Calculated properties

Formula, Symmetry, System, Theory, Result
CuAu-ordered Ga0.5Al0.5As, P-4m2, "Si in an interstitial position (Si_i), ordered alloy", DD-RSH-CAM, "nearest-neighbour distance d_NN of Si (neighbour: Ga), charge +2 2.65 Å; nearest-neighbour distance d_NN of Si (neighbour: As), charge 0 2.38 Å"
ZB GaAs, -, Si-on-As substitution (SiAs), hybrid DFT (HSE06), "nearest-neighbour distance d_NN of Si (neighbour: Ga), charge 0 2.37 Å; off-centre displacement of the Si atom at charge 0 0.01 Å"